DFT results

monoclinic NiPtTe10 [C2/m] by SevenNet-l3i5 (machine-learned potential) -> K0 15 GPa
monoclinic Ga3SeS2 [Cm] by r2SCAN+D3(BJ) -> volume per atom 22.6 Å³ per atom
chalcopyrite copper thiogallate, substitutional Hf impurity at the Cu site, on 1 of 8 sublattice sites by r²SCAN -> length of lattice vector a 5.385 angstrom, c-axis length 10.65 angstrom, avg. dopant–NN distance (4 neighbors) 2.418 angstrom, relative change in volume per atom 3.771 %
hexagonal Ba4IrCuZn2 [P-6m2] by vdW-DF-C09 -> density of states N(E) averaged over approximately EF ± 0.2 eV 0.571 states/eV per atom
Ba5SbP2 [Fmmm], Te substituting for P, 1 in 8 by rev-vdW-DF2 -> density of states N(E) averaged over approximately EF ± 0.4 eV 0.615 states/eV per atom
PdIn6 [P4/mmm], neutral In interstitial, 28-atom cell, Pd-rich by SevenNet-0 (machine-learned potential) -> E_form 0.66 eV
hcp gold [P63/mmc], (11-20) slab, 8.5 Å thin film by HSE03 (remark: doubtful: it includes the strain energy of another functional's geometry) -> surface energy 0.88 J/m² [observed: Au (Fm-3m): mean surface energy = 1.41 J/m² (at melting point, in vacuum, zero creep)]
SrCaHgP2 [Cmc21], (010) surface, 8.3 Å film by r2SCAN+D4 -> CBM depth below vacuum 1.86 eV